DFT results

At the r2SCAN+rVV10 level, L10 TiGa shows a formation energy per atom of -0.55 eV/atom.
According to r2SCAN+rVV10, HgZn(CN)2I (space group Cm) has a formation energy per atom of 0.11 eV/atom.